DFT results

Calculations on rhombohedral Cl6RbTl2V (space group R-3, No. 148) with r2SCAN+U+rVV10 yield an electron density of states mass of 4.0 m_e, an effective density of conduction states at 300 K of 2e+20 per cm³, a distance to the next conduction band of its spin of 1.55 eV, a distance to the conduction bottom of the other spin of 1.22 eV, a hole mass of 5.1 m_e and a hole density of states mass of 7.5 m_e.

With r2SCAN+rVV10, we obtain for triclinic C4H16N10O6S (space group P-1, No. 2) an electron density of states mass of 4.5 m_e, an effective density of conduction states at 300 K of 2.4e+20 per cm³, a distance to the next conduction band of 0.00 eV, a hole mass of 3.9 m_e, a hole density of states mass of 3.5 m_e and an effective density of valence states at 300 K of 1.6e+20 per cm³.

Calculations on monoclinic At2ClGd (space group C2/m, No. 12) with r2SCAN+rVV10 yield an electron density of states mass of 40 m_e, an effective density of conduction states at 300 K of 6.4e+21 per cm³, a distance to the next conduction band of its spin of 0.02 eV, a hole mass of 0.98 m_e, a hole mass within layers of 1.2 m_e and a hole density of states mass of 1.1 m_e.

With r2SCAN+rVV10, we obtain for La6MgGe2Se14 (space group P3) an electron density of states mass of 1.5 m_e, an effective density of conduction states at 300 K of 4.6e+19 per cm³, a distance to the next conduction band of 0.29 eV, a hole mass of 0.62 m_e, a hole density of states mass of 0.72 m_e and an effective density of valence states at 300 K of 1.5e+19 per cm³.

With r2SCAN+rVV10, we obtain for ThIrSb (space group F-43m) an electron density of states mass of 0.071 m_e, an effective density of conduction states at 300 K of 4.8e+17 per cm³, a distance to the next conduction band of 0.89 eV, a hole mass of 0.70 m_e, a hole density of states mass of 3.1 m_e and an effective density of valence states at 300 K of 1.4e+20 per cm³.

Calculations on tetragonal lithium ytterbium fluoride (space group I41/a, No. 88) with r2SCAN yield an electron density of states mass of 45 m_e, an effective density of conduction states at 300 K of 7.6e+21 per cm³, a distance to the next conduction band of its spin of 0.00 eV, a hole density of states mass of 48 m_e, an effective density of valence states at 300 K of 8.4e+21 per cm³ and a distance to the next valence band of its spin of 0.00 eV.

Calculations on tetragonal F2OPb2 (space group P42/nmc, No. 137) with r2SCAN yield an electron density of states mass of 0.55 m_e, an effective density of conduction states at 300 K of 1e+19 per cm³, a distance to the next conduction band of 0.66 eV, a hole mass of 5.1 m_e, a hole density of states mass of 9.6 m_e and an effective density of valence states at 300 K of 7.4e+20 per cm³.

Calculations on GaGeV8S16 (space group P-4m2) with r2SCAN yield an electron density of states mass of 2.8 m_e, an effective density of conduction states at 300 K of 1.2e+20 per cm³, a distance to the next conduction band of its spin of 0.03 eV, a distance to the conduction bottom of the other spin of 0.10 eV, a hole mass of 4.8 m_e and a hole density of states mass of 2.7 m_e.